At the r²SCAN level, HfV4W4 [Imm2] shows a V–neighbour distance averaged over the 14 closest atoms of 2.881 Å.

According to r²SCAN, Ta2V4FeIr [Pm] has a V–neighbour distance averaged over the 14 closest atoms of 2.811 Å and a Ta–neighbour distance averaged over the 14 closest atoms of 2.819 Å.